r2SCAN predicts that tetragonal Be2GeSiN4 in I-42m, no. 121 (temperature: 300, grain: 20) has a κL along c at 300 K (r2SCAN-BTE) of 82.90 W/(m K). r2SCAN gives tetragonal TiBeCu2Se4 in P-42m, no. 111 (temperature: 300) a κL along c at 300 K (r2SCAN-BTE) of 7.13 W/(m K). r2SCAN+rVV10 predicts that monoclinic TmCaNaS3 in C2/m, no. 12 (temperature: 300) has a κL along c at 300 K (r2SCAN-BTE) of 3.65 W/(m K). r2SCAN gives Al4Si3O12 in I-42d (temperature: 300) a κL along c at 300 K (r2SCAN-BTE) of 16.42 W/(m K). r2SCAN predicts that orthorhombic ScSbO4 in Cmmm, no. 65 (temperature: 300) has a κL along c at 300 K (r2SCAN-BTE) of 52.46 W/(m K). r2SCAN gives ZnInAl3As4Se in Cm (temperature: 300) a κL along c at 300 K (r2SCAN-BTE) of 11.09 W/(m K). r2SCAN predicts that alpha-tin(II) tungstate (temperature: 300) has a κL along c at 300 K (r2SCAN-BTE) of 1.80 W/(m K). r2SCAN gives RbCuHfS3 in Cmcm (temperature: 300) a κL along c at 300 K (r2SCAN-BTE) of 3.22 W/(m K). r2SCAN gives ZrSn2O6 in Cmmm (temperature: 300) a κL along c at 300 K (r2SCAN-BTE) of 37.08 W/(m K). r2SCAN predicts that rhombohedral Lu3Tm5O12 in R-3, no. 148 (temperature: 300) has a κL along c at 300 K (r2SCAN-BTE) of 13.89 W/(m K). r2SCAN predicts that YAg2Zn2V3O12 in I41/acd (temperature: 300) has a κL along c at 300 K (r2SCAN-BTE) of 1.66 W/(m K). r2SCAN predicts that Li3LaBi2Te2O12 in I41/acd (temperature: 300) has a κL along c at 300 K (r2SCAN-BTE) of 1.02 W/(m K). r2SCAN predicts that trigonal AlGaN2 in P3m1, no. 156 (temperature: 300) has a κL along c at 300 K (r2SCAN-BTE) of 132.79 W/(m K). r2SCAN+rVV10 gives trigonal HfGe2N4 in P-3m1, no. 164 (temperature: 300) a κL along c at 300 K (r2SCAN-BTE) of 8.55 W/(m K). r2SCAN+rVV10 gives orthorhombic AlCsSb4 in Pnma, no. 62 (temperature: 300) a κL along c at 300 K (r2SCAN-BTE) of 0.74 W/(m K). r2SCAN predicts that Be2SiO4 in Pmn21 (temperature: 300) has a κL along c at 300 K (r2SCAN-BTE) of 86.14 W/(m K). r2SCAN predicts that hexagonal Ga3Y2LuO9 in P63cm, no. 185 (temperature: 300) has a κL along c at 300 K (r2SCAN-BTE) of 15.17 W/(m K). r2SCAN predicts that triclinic ZrBa4Sb4 in P-1, no. 2 (temperature: 300) has a κL along c at 300 K (r2SCAN-BTE) of 0.38 W/(m K). r2SCAN predicts that Si4N5 in C2/m (temperature: 300) has a κL along c at 300 K (r2SCAN-BTE) of 83.52 W/(m K). Experiment gives In2Se3 (α) a thermal conductivity of 1.05 W/(m K) (300 K). r2SCAN+rVV10 gives γ-indium sesquiselenide (temperature: 300) a κL along c at 300 K (r2SCAN-BTE) of 1.21 W/(m K). r2SCAN+rVV10 predicts that trigonal Pr2O2Se (praseodymium oxyselenide) in P-3m1, no. 164 (temperature: 300) has a κL along c at 300 K (r2SCAN-BTE) of 11.63 W/(m K). r2SCAN+rVV10 predicts that rhombohedral BiAlCdTe in R3m, no. 160 (temperature: 300) has a κL along c at 300 K (r2SCAN-BTE) of 5.75 W/(m K). r2SCAN gives cubic AlGa3N4 in P-43m, no. 215 (temperature: 300) a κL along c at 300 K (r2SCAN-BTE) of 126.66 W/(m K). r2SCAN predicts that orthorhombic Al2InZnAs3Se in Pmm2, no. 25 (temperature: 300) has a κL along c at 300 K (r2SCAN-BTE) of 12.28 W/(m K).